H–Si(100)(2×1) with one Si–H bond per dimer atom, O atom (in Cl2OV; bonded to V) of the adsorbed product of the step Si-H* + VOCl3 → Si-VOCl2* + HCl, areal coverage of 0.85 per square nanometer | r²SCAN+rVV10 (remark: the product may have lower forms) | d(O–V): 1.57 Å | Δz above the uppermost heavy atom of the adsorbate-free surface: 1.5 Å